DFT results

r2SCAN-D4/SMD//B3LYP-D4 gives the reaction [In(OH)3–NH2]⁻(aq) + OH⁻(aq) (In–N cleavage, cluster model of InN in base) (hydrolysis in 1 M etchant with 3 extra explicit solvent waters) (remark: this method missed its lab check; continuum solvation is poor at so high a charge; includes the metal's uptake of water; the metal may hold too few waters) a Gibbs energy of the reactant complex relative to the separated reactants (25 °C) of -43.4 kJ/mol, a Gibbs energy of the transition state relative to the separated reactants (In-N breaks, 25 °C) of -20.2 kJ/mol and a Gibbs energy of the product complex relative to the separated reactants (25 °C) of -33.7 kJ/mol.
rev-vdW-DF2 predicts that the reaction Ta(N(CH3)2)2* → Ta(CH3NCH2)(N(CH3)2)* + H* on Al-terminated Al3Ta(110) (remark: this method puts whole depositions too far uphill) has a reaction energy (each species adsorbed separately) of 0.00 eV.
DFT (r2SCAN) gives orthorhombic Pca2_1 ZrO2 with La and Y on 6.25% and 6.25% of the cation sites and compensating V_O on 3.12% of the O sites (no applied stress, random alloy modelled by one Zr28La2Y2O62 SQS, single-domain, axis convention: 1 the longest axis, 3 parallel to P on the fluorite-referenced branch) (remark: not checked against measurements; the polar phase is strongly distorted) a piezoelectric constant d31 of 4.4 pm/V, a piezoelectric constant d32 of -4.4 pm/V, a piezoelectric constant d15 of 1.4 pm/V and a piezoelectric constant d24 of 18.0 pm/V.
hybrid DFT (HSE06) predicts that an added N atom (bonded to 1 O at 1.32 Å, 1 Zn at 1.92 Å and 1 In at 2.13 Å; 1.1 Å into the amorphous In3GaZn2O8 from the interface) at N on O's site with added H (charge +3; spin moment 1 μB; 1.8 Å into the amorphous In3GaZn2O8 from the interface) in a stack of a-HfO2 on a-In3GaZn2O8 (remark: one small model of the interface; includes a wider rearrangement of the stack; atoms move off their sites; a lower structure may be missing) has an intrinsic-atomic-orbital (IAO) charge of N (ground state) of -0.47 e.
RPBE predicts that a Mn adatom on Cu(111) (without surface reaction) (remark: the same calculation in r2SCAN+rVV10 missed its lab check) has a binding energy against the free atom (positive if bound) of 2.04 eV.
r2SCAN + harmonic transition-state theory gives oxygen vacancy near the a-Al2O3/a-In3GaZn2O8 interface (1.4 Å into the amorphous Al2O3 from interface 2, total charge +1, reaction: H in the O vacancy → the vacancy + H on a nearby anion) (remark: one path at one site in one model; the products have a lower arrangement; only H's modes are counted; no tunnelling; not checked against measurements) a kinetic isotope effect on the reverse rate, hydrogen over deuterium (at 125 °C) of 3.5 and a kinetic isotope effect on the reverse rate, hydrogen over deuterium (at 400 °C) of 2.2.
r2SCAN-D4//ωB97X-D3(BJ) gives e + BBr3 → Br + BBr2+ + 2e (dissociative ionization, gas phase) (remark: not checked against measurements) a thermochemical threshold energy at 0 K of 11.37 eV.
rev-vdW-DF2 predicts that Mo(111) with adsorbed SiBr2 has a shortest bond from adsorbate Br to surface Mo of 2.63 Å, a shortest bond from adsorbate Si to surface Mo of 2.44 Å and a Br-Si bond length within the adsorbate of 2.51 Å.
DD-r2SCAN + one-dimensional multiphonon theory with HSE06 coupling gives interstitial F next to interstitial H in monoclinic HfO2 [P21/c] (net spin 0 μB at charge 0 and 1 μB at charge -1) (remark: one charge is never the lowest (negative U); from an extrapolated curve; such values missed their lab check badly, and real capture can be far faster) a direct multiphonon capture cross-section at 300 K (electron capture at charge 0) of 1.2e-14 cm².
DFT (r2SCAN) predicts that an O atom (bonded to 1 Ga and 3 Zn; 3.21 Å from the defect) at an O vacancy holding one H (charge +1; as H on metal; the missing O was bonded to 1 In, 1 Ga and 1 Zn; nearest metals Zn at 1.7 Å, Ga at 2.0 Å, In at 2.6 Å, Ga at 3.1 Å and Ga at 3.2 Å) in a-In–Ga–Zn–O with cation ratio In:Ga:Zn = 1:3:2 (remark: not checked against measurements; a learned potential made the glass; without the cell's charged background, about 0.2 eV higher per unit of positive charge; with the core hole its sign may differ) has an initial-state O 1s binding-energy shift (relative to its element's mean in the defect-free film) of 0.03 eV and an initial-state O 1s binding-energy shift (relative to the same atom without the defect) of -0.10 eV.
DFT (r2SCAN) gives Ru_Al in YAG (Y3Al5O12) (at the 16a Wyckoff position with 6 O nearest neighbours, average distance 1.92 Å) a distance from the Ru atom to its nearest neighbour, O (charge -1) of 2.13 Å and a displacement of the Ru atom from the lattice site (charge -1) of 0.01 Å.
r2SCAN+rVV10 gives wurtzite AlN alloyed with B at 25% of cation sites, where B-containing and B-free basal cation planes alternate (supercell of Al36B12N48, σ_ij = 0 for all components) a density of 3.287 g/cm³, an effective polar phonon frequency (perpendicular to c) of 623 cm-1 and an effective polar phonon frequency (along c) of 659 cm-1.